* HfN on 1.8 nm HfO2 and 0.7 nm SiO2, cap plane with 2 Zr, oxygen plane with 3 vacant, contact plane with 4 vacant: DFT (PBE) interface separation work (W<sub>sep</sub>) 7.05 J m⁻²
* Σ5(210) grain boundary in copper with segregated boron: DFT (PBE) interface separation work (W<sub>sep</sub>) 2.67 J m⁻², E<sub>seg</sub> -1.32 eV per solute, ΔE<sub>seg</sub> of the most weakly bound solute -1.32 eV, GB excess volume 0.416 Å
* B-type CoSi<sub>2</sub>/Si (1/3 B in plane 0, doping 3 × 10²⁰ cm⁻³): PBE interface separation work (W<sub>sep</sub>) 2.88 J m⁻², depth of the Fermi level E<sub>F</sub> inside the slab's energy bands 0.00 eV, log₁₀ ρ<sub>c</sub>,n -8.87 Ω cm², log10 of the p-type contact resistance-area product -9.07 Ω cm²
* TiC/HfO<sub>2</sub>/SiO<sub>2</sub> MOS structure (t_HfO<sub>2</sub> = 3 nm, t_SiO<sub>2</sub> = 0.7 nm) containing 3 oxygen-plane and 4 contact-plane vacancies plus 2 second-plane O: DFT (PBEsol) interface separation work (W<sub>sep</sub>) 9.42 J m⁻²
* TiN–HfO<sub>2</sub>–SiO<sub>2</sub> heterostructure with 1.8 nm of HfO<sub>2</sub>, 0.4 nm of SiO<sub>2</sub>, an oxygen plane hosting 3 N and a contact plane hosting 4 Ru: DFT (PBE) interface separation work (W<sub>sep</sub>) 5.14 J m⁻²
* MoC gate on 1.8-nm-thick HfO<sub>2</sub> and 0.7-nm-thick SiO<sub>2</sub> with a capping plane containing 1 Al and an oxygen plane containing 2 N: DFT (PBEsol) interface separation work (W<sub>sep</sub>) 6.19 J m⁻²
* TaC–HfO<sub>2</sub>–SiO<sub>2</sub> heterostructure with 2.5 nm of HfO<sub>2</sub>, 0.5 nm of SiO<sub>2</sub>, an oxygen plane hosting 3 N and a contact plane hosting 4 Nb: DFT (PBE) interface separation work (W<sub>sep</sub>) 6.45 J m⁻²
* Au electrode on GaP(110) with a spacer of ZnS 2 planes thick: DFT (PBEsol) interface separation work (W<sub>sep</sub>) 1.26 J m⁻², interface slope parameter S 0.23
* WC gate on 2.4-nm-thick HfO<sub>2</sub> and 0.4-nm-thick SiO<sub>2</sub> with a capping plane containing 1 Sc and an oxygen plane containing 3 N: DFT (PBE) interface separation work (W<sub>sep</sub>) 6.96 J m⁻²
* NbN on 1.8 nm HfO2 and 1 nm SiO2, cap plane with 1 Sc, oxygen plane with 1 C and 2 N, second plane with 2 vacant: DFT (PBEsol) interface separation work (W<sub>sep</sub>) 6.29 J m⁻²
* Cu Σ5(210) with N and Nb: PBE interface separation work (W<sub>sep</sub>) 2.14 J m⁻², E<sub>seg</sub> -1.84 eV per solute, GB excess volume 1.06 Å
* NiSi<sub>2</sub>-contacted silicon with a type-B interface and 1/3 P occupancy of plane 0 at a doping level of 3×10²⁰/cm³: DFT (PBEsol) interface separation work (W<sub>sep</sub>) 2.58 J m⁻²